{"formula": "KCdCrBr6", "sg": "P312, No. 149", "case": "(0001) in-plane biaxial strain of +0.5%", "xc": "HLE17", "magnetic moment [μB per atom]": 0.3}